{"compound": "C₂Hf₂OTi", "space_group": "I4/mmm", "method": "DFT-PBEsol", "heat of formation [eV per atom]": -1.5}
{"compound": "Ga₃O₆Sc", "space_group": "Cm", "method": "DFT-PBE", "remark": "doubtful: it includes the strain energy of another functional's geometry", "heat of formation [eV per atom]": -2.1}